First-principles data

Compound  Space group  System  experimental value  Method  Energy at which optical absorption first reaches 10 per micrometre [eV]  Reflectance at 589 nm [%]  n(589 nm)  Imaginary refractive index (589 nm)  n(193 nm)  Imaginary refractive index (193 nm)
Mg2SiO4  P-3m1  -1.5% uniaxial strain along [1-100]  unstrained Mg2SiO4 (olivine): refractive index = 1.651 (at 589 nm, mean index)  HSE12s  8.170  5.194  1.590  0.000  1.721  0.000
CaTiF6  R-3  -  -  DFT-PBEsol  5.306  4.430  1.533  0.000  1.208  0.055
Cs4Au2PBi  Amm2  -  -  r²SCAN+rVV10  1.723  32.37  3.427  0.819  1.159  1.096
Pb3SnSe3Te  Amm2, no. 38  -  -  DFT-r2SCAN  1.330  56.90  5.818  2.741  0.903  1.319
BeHg3SeTe3  Amm2  at 1 GPa  -  B3PW91  2.351  28.66  3.256  0.377  1.989  1.891
calcite-type GaBO3  -  -  -  DFT-HSE06  8.011  7.502  1.754  0.000  1.994  0.034
SrHfPb2O6  F-43m  -  -  DFT-HSE06  4.960  13.53  2.163  0.000  1.971  1.253
BaSrNH  P63mc  -  -  DFT-r2SCAN  2.236  26.89  3.146  0.153  1.272  0.979
LaF3  P63/mmc  -2% uniaxial strain along [0001]  unstrained LaF3 (P-3c1): refractive index = 1.6 (single crystal, at 550 nm, birefringent)  DFT-HSE06  10.11  5.589  1.619  0.000  1.716  0.000
MgK2SiTeSe3  Cm  on the lattice of MgTl2SiTeSe3  -  DFT-HSE06  3.962  17.83  2.462  0.000  2.404  1.869
Sr2SnO4  P42/ncm  +1% uniaxial strain along [001]  -  DFT-HSE06  5.660  8.678  1.835  0.000  2.180  0.230
InAl2As3 (indium aluminum arsenide)  Cm, no. 8  Cm ordering  -  DFT-HSE06  3.059  28.54  3.293  0.049  1.891  2.790
CaCdMo2O8  I-4  -  -  r²SCAN50  8.181  9.578  1.896  0.000  2.166  0.000
HRhS2  Pmn2_1, no. 31  -  -  TASK  1.125  30.10  2.606  1.382  1.577  1.132
BaZnO2 (barium zinc oxide)  P4/nmm, no. 129  -  -  DFT (LDA)  3.426  15.74  2.316  0.000  2.486  1.190
Tl2LiAlH6 (thallium lithium aluminum hydride)  Fm-3m, no. 225  -  -  TASK  4.471  15.92  2.328  0.000  2.625  2.621